Computed values

| compound | symmetry | system | method | remark | result |
|---|---|---|---|---|---|
| Sr2In6Ge | P-3m1 | - | HSE06 | - | density of states within about 0.2 eV of the Fermi level 0.425 states/eV per atom; shear modulus (Hill average) 17.85 GPa; Young's modulus (Hill average) 46.63 GPa; elastic constant C11 64.01 GPa; elastic constant C12 27.27 GPa; elastic constant C13 29.60 GPa |
| In2AgSb | Amm2 | on the lattice of In2AuSb | r2SCAN | doubtful | density of states within about 0.2 eV of the Fermi level 0.322 states/eV per atom |
| VPt3 | Pmmn | in the unit cell of NbPt3 | PBEsol | - | density of states within about 0.2 eV of the Fermi level 0.967 states/eV per atom |
| B4N2PAs | Cm | in the unit cell of B4N2PSb | HSE06 | - | density of states within about 0.2 eV of the Fermi level 0.147 states/eV per atom |
| Fe2CoPtNi2 | P4mm | - | v2-sregTM | - | density of states within about 0.2 eV of the Fermi level 0.871 states/eV per atom; spin polarisation near the Fermi level -62.54 %; largest spin moment on one atom 2.753 μB |
| Mn2NiMoO6 | R3 | under 8 GPa pressure | SOGGA11 | - | density of states within about 0.2 eV of the Fermi level 0.551 states/eV per atom; spin polarisation near the Fermi level -36.36 %; largest spin moment on one atom 3.846 μB |
| Ti2ZnGa | P4/mmm | biaxially strained by +1.2% in the (001) plane | WC | - | density of states within about 0.2 eV of the Fermi level 0.908 states/eV per atom; mean Fermi velocity 2.375 10⁵ m/s |
| Ti3NbN | Pm-3m | - | revTPSS | - | density of states within about 0.2 eV of the Fermi level 0.569 states/eV per atom |